At the HSE06-D3(BJ)//r2SCAN+rVV10 level, the reaction Ge2H6(g) + H* → GeH3* + GeH4(g) (exchange with a surface group; the molecule's Ge atom gives one of its own H atoms to the leaving group, and takes the surface's) at a surface Si atom on H-covered Si(001)-2×1, strained by +3.0% in its plane (2.51 nm² cell) (remark: not checked against measurements) shows an adsorption energy before reaction (negative if bound) of -0.57 eV, a reaction energy (from the separated reactants to the separated products) of -0.25 eV, a reaction energy (from the separated reactants to the adsorbed products, before desorption) of -0.49 eV and a desorption energy of the gaseous product of 0.24 eV.

At the HSE06-D3(BJ)//r2SCAN+rVV10 level, the etch step (*O)2Si(CH3)2 + HF(g) → (*O)SiF(CH3)2 + *OH (HF breaking the Si-O back bond) on amorphous SiO2 with 4.1 Si-CH3 per nm² (at the Si that starts bonded to O at 1.64, O at 1.65, C at 1.84 and C at 1.85 Å, whose 1.65 Å bond breaks, 1.45 nm² cell) (remark: not checked against measurements; one patch of a glass that a learned potential made; one site of one small amorphous model) shows an adsorption energy before reaction (negative if bound) of -0.40 eV and a reaction energy (from the separated reactants to the product, at the best site found) of -1.21 eV.